Simulation summary

formula  space group  system  functional  remark  result  expt.
CdCoF4 (010) surface  Cmmm  13.9 Å thick film  MACE-MPA-0 (machine-learned potential)  -  surface energy 0.41 J/m²  -
wurtzite gallium nitride (11-20) surface  P6_3mc  14.3 Å thick film  SevenNet-l3i5 (machine-learned potential)  -  surface energy 1.58 J/m²  -
ZrO2  Pca21  (100) surface, 5.3 Å film  r2SCAN meta-GGA  -  ionization potential 7.62 eV  -
NiO2  -  neutral Ni vacancy in a sheet, under -1.5% of biaxial strain in its plane, 36-atom cell  DFT (PBEsol)  -  electron affinity 7.76 eV  -
In2Ga3N5  R3m  tin-on-indium substitution (SnIn) (site 1 of 2), x_Sn = 25%  PBE+D3(BJ)  doubtful  net spin moment of the cell 0.101 μB; largest spin moment on one atom 0.032 μB  -
ScTlSe2 (11-20) surface  R-3m  3.9 Å thick film  PET-MAD-S 1.6 (machine-learned potential)  -  surface energy 0.38 J/m²  -
Pb3ZrTi2O9  Cm  nitrogen-on-oxygen substitution (NO) (site 3 of 6), 1 in every 18 substituted  r2SCAN meta-GGA  doubtful: it includes the strain energy of another functional's geometry  substitution energy 5.44 eV  -
MgZnSnGeO6  R3  -  SevenNet-l3i5 (machine-learned potential)  -  energy of formation -1.81 eV per atom  -
rutile germania (100) surface  -  6.6 Å thick film  HSE06 hybrid DFT  -  electron affinity 5.77 eV  -
Ta2GaAg5  P-4m2  -  MACE-MPA-0 (machine-learned potential)  doubtful: the cell and its end members may not have kept one structure  energy of mixing from TaGa3 and TaAg3 in the I4/mmm structure 19.64 meV/atom  -
ferruccite (NaBF4)  Cmcm  (001) surface, 13.7 Å film  HSE06@PBE  -  calculated smallest direct gap 10.34 eV  -
beta-silicon nitride  -  carbon-on-nitrogen substitution (CN) (site 2 of 2), 1 in every 24 substituted  LAK  doubtful: it includes the strain energy of another functional's geometry  substitution energy 3.48 eV  -
KCrS2  R-3m  (11-20) surface, 3.6 Å film  DFT-LDA  -  work function 3.30 eV  -
TiTaGe2Si2  C2  -  WC  -  calculated band gap 0.00 eV  -
Ta  -  (111) film, about 10 Å thick, with Nb for the outermost Ta  r2SCAN meta-GGA  -  density of states within about 0.2 eV of the Fermi level 1.099 states/eV per atom  -
Co2PdNi (110) surface  Pmmm  4.2 Å thick film  r2SCAN meta-GGA  -  work function 4.96 eV  -
TiSSe  P6_3mc  free-standing 2D crystal, 2 monolayers  PBE+D3(BJ)  -  density of states within about 0.2 eV of the Fermi level 0.257 states/eV per atom  -
Li2Te (lithium telluride)  -  slab cut parallel to the (111) plane, ~11 Å thick  PW91+U  -  ionization potential 4.62 eV  -
LaTiGe2  Cmcm  (001) surface, 4.1 Å film  DFT (PBE)  doubtful: it includes the strain energy of another functional's geometry  surface energy 1.22 J/m²  -
LaCuO2  -  slab cut parallel to the (11-20) plane, thickness ≈ 8 Å, In substituted for the outermost La  DFT (PBE)  -  electron affinity 3.75 eV  -
CuPt-ordered AlGaAs2  R3m  (11-20) surface, 8.0 Å film  RPBE+D3  doubtful: it includes the strain energy of another functional's geometry  surface energy 0.84 J/m²  -
ZB indium arsenide (110) surface  -  17.2 Å thick film  HSE06 hybrid DFT  -  ionization potential 5.21 eV  ionisation energy 5.31 eV (single crystal, (110) face, 2.5e+15 carriers per cm³, 300 K, photoelectric emission)
Ba2InBi (110) surface  Amm2  7.2 Å thick film  DFT (PBE)  -  electron affinity 2.58 eV  -
Cd3Zn2S5 (010) surface  Cm  4.0 Å thick film  DFT (PBE)  -  electron affinity 3.74 eV  -
KAuF4 (potassium tetrafluoroaurate)  I4/mcm  selenium-on-fluorine substitution (SeF), 1 in every 16 substituted  DFT (PBE)  -  calculated widest gap near the Fermi level 0.572 eV; calculated gap between filled and empty levels 0.366 eV  -
CoMoGe2 (100) surface  P2_1  14.5 Å thick film  DFT (PBEsol)  -  surface energy 1.82 J/m²  -
HfTi4N5  I4/m  -  MACE-MPA-0 (machine-learned potential)  -  bulk modulus 255 GPa  -
rock-salt SrO  Fm-3m  (001) surface, 15.4 Å film  DFT (PBEsol)  -  ionization potential 3.64 eV  -
Mg2ZnS3 (11-20) surface  P-3m1  9.1 Å thick film  DFT (PBEsol)  -  surface energy 0.92 J/m²  -
CuTaS3 (001) surface  Pnma  5.8 Å thick film  DFT (PBEsol)  -  ionization potential 5.45 eV  -
In2GaAlO6  P-6m2  -  revPBE  -  calculated widest gap near the Fermi level 1.643 eV; calculated gap between filled and empty levels 1.643 eV  -
zincblende boron phosphide (110) surface  -  9.6 Å thick film  DFT (PBE)  -  electron affinity 5.07 eV  -